First-principles data

magnesium cadmium zinc selenide (Mg2Cd2ZnSe5) (No. 44) by vdW-DF3-opt2 → conduction-band effective mass 0.12 m_e
Cs2MoOBr5 (No. 107) by r2SCAN meta-GGA → conduction-band effective mass 1.75 m_e
Fr4AgAu3S4 (C2/m) by r2SCAN meta-GGA → conduction-band effective mass 0.38 m_e
Sc2CF2 (No. 166) by rVV10 → conduction-band effective mass 0.67 m_e
La2Bi2O4SeS (Pm) by DFT-LDA → conduction-band effective mass 0.87 m_e
La2InS4Cl (No. 12) by WC → conduction-band effective mass 0.22 m_e
Na2MgGeTe4 (No. 82) by r2SCAN meta-GGA (remark: doubtful: it relaxed to a cell whose proportions differ from the given one's by over 8%) → conduction-band effective mass 0.73 m_e
AlB4P4Sb (No. 82) by MS0 → conduction-band effective mass 0.34 m_e